Computed values

compound & system & theory & remark & core-level Ta 4f7/2 binding-energy shift (relative to the substrate's own line) [eV] & initial-state part of the Ta 4f7/2 shift (relative to the substrate's own line) [eV] & final-state (screening) part of the Ta 4f7/2 shift (relative to the substrate's own line) [eV] \\
\hline
adsorbate-free cubic-phase TaN(100) with structural distortion & surface Ta atom (bonded to 5 N, and to O of the adsorbate; 0.6 Å below the adsorbate-free surface's top heavy atom; one of 2 alike) beside reacted EtCOOH (split into C3H5O2 (on Ta) and H (on Ta)), θ = 0.65 nm⁻² & r2SCAN ΔSCF on r2SCAN+rVV10 geometries & its lab check passed, but had no case like this; the thin slab distorts; the surface is metastable, as it has a lower form; the slab is probably too thin, so it may be 0.4 eV off; other products may be lower & -0.09 & -0.21 & 0.12 \\